first transition state encountered when aqueous F⁻ breaks the W-O bond of WO2(OH)-OWO2OH (a cluster representing WO3), 6 further explicit waters, etchant at 1 mol/L, a path on which the metal first binds the new group; at this point: W-F forms
functional: ωB97M-V/SMD//B3LYP-D4
Wiberg bond order between the central W and the leaving O: 0.88
q_IAO(central W): 2.09 e
IAO partial charge of the leaving oxygen atom: -0.82 e
Wiberg bond index of the forming W–F bond: 0.03